HSE06 gives the monoclinic VCsCl6 (010) surface [C2/m] (10.3 Å thick) an electron affinity of 6.1 eV.
LDA gives a (11-20)-oriented slab of ordered Ba0.8Ca0.2Te (roughly 10 Å in thickness, a {110} face of the cubic parent, outermost barium substituted with strontium) an electron affinity of 2.4 eV.
r²SCAN predicts that the monoclinic ordered Cd0.2Zn0.8Se0.4Te0.6 (010) surface [Cm] (4.2 Å thick) has an electron affinity of 3.1 eV.
HSE06 predicts that Sb substituting for Pt in a sheet of PtSnHfS6 (1/4 substitution) has an electron affinity of 5.8 eV.
HISS predicts that Se substituting for S (next to 1 Mo and 2 W) in a sheet of ordered W0.5Mo0.5STe (1/12 substitution) (remark: doubtful) has an electron affinity of 3.3 eV.
HSE06 predicts that the rhombohedral AgTi3S6 (11-20) surface [R-3] (5.8 Å thick) (remark: doubtful) has an electron affinity of 4.9 eV.
r²SCAN predicts that the (11-20) surface of YInSnBr6 [P312] (3.7 Å film) has an electron affinity of 3.8 eV.
r²SCAN gives the (110) surface of Sr2AuBi [Fm-3m] (11.1 Å film) an electron affinity of 2.8 eV.